First-principles data

formula; symmetry; case; method; refractive index n at 589 nm (below the direct band gap); birefringence at 589 nm (if below the direct band gap)
BeB2O4; Pc, no. 7; gap: HSE06, wavelength: 589, thickness: 500; r²SCAN with independent particles and HSE06's gap, at 589 nm; 1.68; 0.005
LiSi3BO8; P1, no. 1; gap: HSE06, wavelength: 589, thickness: 500; r²SCAN with independent particles and HSE06's gap, at 589 nm; 1.55; 0.008
ferberite (FeWO4); P2/c, no. 13; gap: HSE06, wavelength: 589, thickness: 500; r²SCAN+U with independent particles and HSE06's gap, at 589 nm; 2.46; 0.202